Computed values

| compound | system | theory | remark | result |
|---|---|---|---|---|
| gaseous CrO | name: chromium monoxide | ωB97M-V//ωB97X-D3(BJ) | a ground state's spin is unsure | Cr 3d share of the extra electron's orbital in the relaxed anion 41 %; O 2p share of the extra electron's orbital in the relaxed anion 40 %; share of the extra electron's orbital in the relaxed anion that lies outside the free atoms' occupied shells 19 %; root-mean-square radius of the extra electron's orbital in the relaxed anion 1.6 Å |
| m-hafnium dioxide | pair made of a fluorine substitutional on oxygen and a fluorine substitutional on oxygen (FO–FO), -2 charge state, on the oxygen site with 3 hafnium neighbors between 2.04 and 2.14 Å | r2SCAN meta-GGA | such values missed their lab check | initial-state O 1s binding-energy shift from the perfect crystal (one atom 2.3 Å from the defect's centre) -0.12 eV; initial-state O 1s binding-energy shift from the perfect crystal (one atom 2.4 Å from the defect's centre) -0.40 eV; initial-state O 1s binding-energy shift from the perfect crystal (one atom 2.7 Å from the defect's centre) -0.43 eV; initial-state O 1s binding-energy shift from the perfect crystal (one atom 2.9 Å from the defect's centre) -0.26 eV; initial-state O 1s binding-energy shift from the perfect crystal (one atom 3.2 Å from the defect's centre) -0.32 eV; initial-state O 1s binding-energy shift from the perfect crystal (one atom 3.4 Å from the defect's centre) -0.66 eV |
| gas-phase reaction BiH2(tBu) → BiH2 + tBu | - | ωB97M-V//PBE0-D3(BJ) | not checked against measurements | bond dissociation enthalpy at 298 K 169.7 kJ/mol; Gibbs energy of reaction at 298 K and 1 bar 116 kJ/mol; Gibbs energy of reaction at 500 K and 1 bar 80 kJ/mol; Gibbs energy of reaction at 700 K and 1 bar 46 kJ/mol |
| bare Ru(0001) slab | reaction HfCp2Cl2 → Hf(C5H5)2Cl* + Cl* (HfCp2Cl2 = dichlorobis(cyclopentadienyl)hafnium) at a full inhibitor layer of butanethiol (bound by BuSH → C4H9S* + ½ H2; 5.7 per nm²), less one molecule per cell,, cell footprint 1.57 nm², gas pressure set to 10 Pa | transition-state theory on r2SCAN+rVV10 | not checked against measurements; a product has no bond to the surface, and might desorb; its electronic state is in doubt; the product can fall back, so it assumes a further step that takes 1 s; with estimated vibrations | log10 of the net rate per site in s⁻¹, ignoring competing reactions (150 °C) -22.4; log10 of the net rate per site in s⁻¹, ignoring competing reactions (250 °C) -18.6; log10 of the net rate per site in s⁻¹, ignoring competing reactions (350 °C) -17.2 |
| amorphous InGaZnO₄ | O atom (bonded to 3 In and 1 Ga; 3.99 Å from the defect) at interstitial H (charge -1; as a hydroxyl; nearest metals Ga at 2.4 Å, In at 2.5 Å, In at 2.7 Å, In at 2.9 Å and In at 3.1 Å) | LAK on r2SCAN geometries | such values missed their lab check; a learned potential made the glass; metals trap two of the electrons, and in HSE06 such forms are almost never as stable as charge +1; includes a lasting rearrangement of the glass | quadrupole coupling C_Q of ¹⁷O 2.49 MHz |
| coincidence interface of Ir(111) with bcc Ta(110) | 6:5 coincidence cell, rotation angle 19.5°, Ta strained by 0.8% and -1.3% | RPBE | not checked against measurements; an idealized interface | work of cleaving inside the Ir, leaving its interfacial layer attached 2.92 J/m² |
| [Ce(C₂H₃O₂)(H₂O)₇]²⁺(aq) | tricapped trigonal prismatic, doublet, ligand bound by 2 carboxyl O; ligand, in any protonation state: acetate | ωB97M-V/SMD//B3LYP-D4 with no outer waters | - | lowest Wiberg bond order from Ce to the ligand's carboxyl O 0.32; highest Wiberg bond order from Ce to the ligand's carboxyl O 0.35; lowest Wiberg bond order from Ce to water 0.27; highest Wiberg bond order from Ce to water 0.29 |
| amorphous SiO2 with 4.1 OH per nm² | reaction O-H* + TiBr4 → O-TiBr3* + HBr, 1.45 nm² cell | rev-vdW-DF2//r2SCAN+rVV10 | not checked against measurements; one patch of a glass that a learned potential made; the slab has a lower form | reaction energy (from the separated reactants to the adsorbed products) -0.28 eV; reaction energy (from the separated reactants to the separated products) 0.00 eV; desorption energy of the gaseous product 0.29 eV |